| crystal | system | functional | remark | energy of the transition state less that on the clean surface, both relative to the gas [eV] |
|---|---|---|---|---|
| the reaction N2H4* → NH2NH* + H* on Mo(321) precovered with 1.2 PhEt per nm² | 1.67 nm² cell, PhEt: ethylbenzene | r2SCAN+rVV10//rev-vdW-DF2 | the same calculation in rev-vdW-DF2 missed its lab check on clean surfaces' barriers; the clean surface's cell may differ in width | 0.11 |
| reaction Ru(Me-amd)2(CO)2* → Ru(Me-amd)2(CO)* + CO* on Ru(10-15) precovered with 5.9 O per nm² | 1.69 nm² cell, Me-amd: N,N'-dimethylacetamidinate | optB88-vdW//rev-vdW-DF2 | the same calculation in rev-vdW-DF2 missed its lab check on clean surfaces' barriers; the layer rearranges into a higher form than its reference, and a lower one may exist; the search may have missed a lower arrangement of the layer; only an estimate, as no saddle converged; it binds differently on the clean surface | 1.68 |